DFT results

Calculations on orthorhombic ordered Ge<sub>0.875</sub>Sn<sub>0.125</sub> [Pmn2<sub>1</sub>] with r²SCAN yield a formation enthalpy of 0.06 eV atom⁻¹.
Calculations on MoWN2 [P3m1] (+1% biaxial strain in the (10-10) plane) with PET-OMAD-S (machine-learned potential) yield a strain-induced change in total energy of 4.097 meV/atom and a mean in-plane stress σ<sub>∥</sub> (positive = tensile) of 6.582 GPa.
With WC, we obtain for trigonal Al<sub>3</sub>PAs<sub>2</sub> [P3m1] a bulk modulus K of 77 GPa.
With GLLB-SC, we obtain for tetragonal BaZrO<sub>3</sub> (barium zirconium oxide) [I4/mcm] a CBM effective mass of 0.60 mₑ.